Task: estimate the RPBE on rescaled rev-vdW-DF2 geometries result for substitutional Pt replacing one Si atom at a depth of 5.4 Å beneath the Si-terminated C49-TiSi₂(021) surface (b the longest axis and a the shortest) (remark: the same calculation in rev-vdW-DF2 missed its lab check on pure metals; the real surface would probably be partly covered by its own adatoms).
Answer: substitution energy E_sub (Pt on the Si site, elemental solid reference states) 0.28 eV

Q: What does harmonic transition-state theory on RPBE//rev-vdW-DF2 give for Al(N(CH₃)₂)3(ads) + ZrF₄(ads) → Al(N(CH₃)₂)3F(ads) + ZrF₃(ads) on Al-terminated D0₂₃-ZrAl₃(110)?
A: The common logarithm of the rate constant of the forward reaction in s⁻¹ per site, at 200 °C and unit coverages is -1.6, the common logarithm of the rate constant of the forward reaction in s⁻¹ per site, at 300 °C and unit coverages is 1.1, the common logarithm of the rate constant of the forward reaction in s⁻¹ per site, at 400 °C and unit coverages is 3.0 and the log10 of the site-normalized backward rate constant in s⁻¹ at unit coverages, 300 °C is 9.5.

Q: What does binary-encounter-Bethe (BEB) theory on G0W0 levels//ωB97X-D3(BJ) give for gaseous GaH(AsH3) (name: (arsine)hydridogallium) (remark: not checked against measurements)?
A: The total cross section for ionization by electron impact at 8 eV is 0.0584 Å², the total cross section for ionization by electron impact at 10 eV is 0.719 Å², the total cross section for ionization by electron impact at 12 eV is 1.63 Å², the total cross section for ionization by electron impact at 15 eV is 3.15 Å², the total cross section for ionization by electron impact at 20 eV is 5.62 Å² and the total cross section for ionization by electron impact at 30 eV is 8.43 Å².

Task: estimate the optB88-vdW//rev-vdW-DF2 result for the reaction Mo2N(s) + MoCl4(g) → 2 MoCl2(s) + MoN(s) (remark: this method missed its lab check, putting depositions too far uphill).
Answer: reaction energy (electronic) -2.72 eV, Δ_rG at 200 °C, p_i = 1 bar for every gas -1.44 eV, Δ_rG at 300 °C, p_i = 1 bar for every gas -1.19 eV and Δ_rG at 400 °C, p_i = 1 bar for every gas -0.94 eV